the reaction Ir(MeCp)(chd)* → Ir(MeCp)* + chd* on Ir(111) (chd: 1,3-cyclohexadiene) was studied in RPBE//rev-vdW-DF2 (remark: this method puts whole depositions too far uphill), where its reaction energy (each species adsorbed separately) equals -2.40 eV. Within optB88-vdW//rev-vdW-DF2, CH$_{3}$C(C)CHC(CH$_{2}$)CH$_{3}$* dissociation to CH$_{3}$C(C)CHC(CH)CH$_{3}$* + H* at the (0001) surface of ruthenium (remark: not checked against measurements) is found to have a reaction energy (each species adsorbed separately) of -0.42 eV.